DFT results

Q: What does PBEsol on rescaled r2SCAN geometries give for the C_i-F_Mo defect pair (F off-center) in molybdenum (Mo) (Im-3m) (supercell size: 108 sites) (remark: not checked against measurements; may include binding to the vacancy beside F; the interaction reaches far, so further shells and periodic images may matter)?
A: The binding energy (of the most stable configuration found, positive if they attract) is 1.536 eV.

Task: estimate the RPBE on rescaled r2SCAN geometries result for the substitutional-interstitial Mo-H pair (Mo on the Ru site) in elemental ruthenium (Ru) (P63/mmc) (supercell size: 96 sites) (remark: not checked against measurements).
Answer: binding energy (of the most stable configuration found, positive if they attract) 0.041 eV